First-principles data

According to PBEsol on r²SCAN geometries, Mg on Mo's site in MoN (Pnma) (remark: not checked against measurements; the perfect host can distort, which makes this less sure) has a solution energy of Mg relative to bulk Mg and bulk Mo of -0.54 eV.
According to RPBE on r²SCAN geometries, a Sb-for-Si substitution in TiSi (titanium silicide) (Pnma) (chemical-potential range limited by precipitation of the pure elements or by vacancies forming spontaneously, without other compounds as competing phases) (remark: not checked against measurements) has a Sb impurity formation energy in the Ti-rich limit, referenced to bulk Sb of 0.47 eV and a Sb impurity formation energy in the Si-rich limit, referenced to bulk Sb of 1.95 eV.
At the PBE0-D3(BJ) on r²SCAN+rVV10 geometries level, one H2O molecule in amorphous GeSe (at one cell's lowest site, centred 3.1 Å from the nearest atom of the undisturbed glass, closest contact O to Ge 3.01 Å) (remark: not checked against measurements; a learned potential made the glass) shows an incorporation energy relative to the isolated gas species (negative if bound) of -0.62 eV.
At the r2SCAN meta-GGA level, an added Co atom in a-LaAlO$_3$ (net charge -1, Fermi energy at midgap, cell average over ground-state sites) (remark: not checked against measurements; a learned potential made the glass) shows a solution energy relative to bulk Co of 4.05 eV and a solution energy relative to an isolated Co atom of -0.58 eV.
At the r2SCAN meta-GGA level, an added W atom in a-LaAlO$_3$ (net charge +4, Fermi energy at midgap, cell average over ground-state sites) (remark: not checked against measurements; a learned potential made the glass) shows a solution energy relative to bulk W of 1.62 eV and a solution energy relative to an isolated W atom of -6.30 eV.
According to PBEsol on r²SCAN geometries, interstitial Sb in ZrSi$_2$ (zirconium silicide) (Cmcm) (remark: not checked against measurements; it pushes an atom of Si off its site) has a solution energy of Sb relative to bulk Sb of 4.04 eV.
According to optB86b-vdW on r²SCAN geometries, a Ru-for-Rh substitution in Rh-Al compound RhAl (Pm-3m) (remark: not checked against measurements) has a solution energy of Ru relative to bulk Ru and bulk Rh of 0.34 eV.
At the RPBE on r²SCAN geometries level, a Rh-for-B substitution in TiB$_2$ (titanium boride) (P6/mmm) (remark: not checked against measurements; may not be converged with the cell's size) shows a solution energy of Rh relative to bulk Rh and bulk B of 5.61 eV.
At the PBEsol on r²SCAN geometries level, interstitial Sn in TiSi$_2$ (titanium silicide) (Cmcm) (remark: not checked against measurements; it pushes an atom of Si off its site) shows a solution energy of Sn relative to bulk Sn of 5.87 eV.
According to optB86b-vdW on r²SCAN geometries, Ge on Ti's site in Ti3SiC2 (P63/mmc) (the lowest of the inequivalent sites) (remark: not checked against measurements) has a solution energy of Ge relative to bulk Ge and bulk Ti of 4.68 eV.
At the r2SCAN meta-GGA level, an extra Ni atom in organosilicate glass (SiCOH) whose bridges are one-quarter CH$_2$ (total cell charge 0, mean over cells of the lowest-energy site) (remark: not checked against measurements; the glass is a bond-switching model) shows a solution energy relative to bulk Ni of 2.82 eV and a solution energy relative to an isolated Ni atom of -1.77 eV.
At the PBEsol on r²SCAN geometries level, interstitial Pd in Hf (P6$_3$/mmc) (remark: not checked against measurements) shows a solution energy of Pd relative to bulk Pd of 1.77 eV.